Simulation summary

Within r2SCAN+rVV10, C12H8Cl6O2 in P-1 is found to have an average atomic basin volume of carbon from Bader analysis of 7.7 Å³, an average atomic basin volume of hydrogen from Bader analysis of 6.3 Å³, an average atomic basin volume of oxygen from Bader analysis of 15.8 Å³ and an average atomic basin volume of chlorine from Bader analysis of 29.1 Å³.
Within DFT-r2SCAN, ScNi in Pm-3m, #221 is found to have an average atomic basin volume of scandium from Bader analysis of 10.8 Å³ and an average atomic basin volume of nickel from Bader analysis of 20.3 Å³.
Mg3Hf2Zr2 in Cmmm, #65 was studied in DFT-r2SCAN, where its per-atom electron population of the occupied Hf(5d) states equals 3.0, its band center ε_5d − EF of occupied Hf states equals -1.53 eV, its per-atom electron population of the occupied Zr(4d) states equals 3.3 and its band center ε_4d − EF of occupied Zr states equals -1.59 eV.
Ba2PtS3 in Immm, #71 was studied in r2SCAN+rVV10, where its spectral reflectance R(λ) at 450 nm equals 18 %, its spectral reflectance R(λ) at 550 nm equals 22 %, its spectral reflectance R(λ) at 633 nm equals 27 % and its spectral reflectance R(λ) at 650 nm equals 28 %.
KEr2Cu3Se5 in Cmcm was studied in DFT-r2SCAN, where its elastic tensor component C11 equals 116 GPa, its elastic tensor component C12 equals 40.4 GPa, its elastic tensor component C13 equals 16.6 GPa, its elastic tensor component C22 equals 84.9 GPa, its elastic tensor component C23 equals 24.7 GPa and its elastic tensor component C33 equals 103 GPa.
Within DFT-HSE06, Ba2Ni2ClF7 in P21/m, #11 is found to have a calculated minimum direct energy gap of 5.84 eV.
Ti3NbC2 in R-3m, #166 was studied in DFT-r2SCAN (remark: metallic, and in good metals electrons carry most of the heat), where its κe at 300 K (Wiedemann–Franz, PBEsol) equals 22 W/(m K), its K/μ equals 3.85, its vl equals 6.32 km/s, its shear wave velocity equals 2.78 km/s, its average sound velocity equals 3.13 km/s, its Debye temperature TD equals 392 K and its minimum phonon thermal conductivity equals 1.2 W/(m K).
Within DFT-r2SCAN, BaY2ZnO5 in Pnma, #62 is found to have a hole eff. mass (b direction) of 0.61 m0, a hole effective mass along the a axis of 0.98 m0 and an effective mass of holes in the c direction of 11 m0.
SrAu2Zn4 in P42/mnm, #136 was studied in DFT-r2SCAN, where its volume-normalized absorption cross section of a small nanosphere in water (400–700 nm) equals 15 μm²/μm³ and its volume-normalized absorption cross section of a small nanosphere in water (700–1350 nm) equals 4.3 μm²/μm³.
C7H7BF3KO in Pca21, #29 was studied in r2SCAN with spin–orbit coupling, where its spin splitting of the valence band equals 0.00 meV and its spin splitting of the conduction band equals 0.00 meV.
Within DFT-r2SCAN, Y2SnF8 in C2/m, #12 is found to have an electron DOS effective mass of 1.4 m0, a conduction band effective density of states Nc at 300 K of 4.2e+19 per cm³, a gap to the next-higher conduction band of 1.35 eV, a hole eff. mass of 6.3 m0, a m*_DOS,h of 11 m0 and an effective density of states for holes at T = 300 K of 8.7e+20 per cm³.
ScHf2Rh3 in P4/mmm was studied in DFT-r2SCAN, where its Hf quadrupolar coupling magnitude equals 108 MHz and its highest Hf NQR frequency equals 23.1 MHz.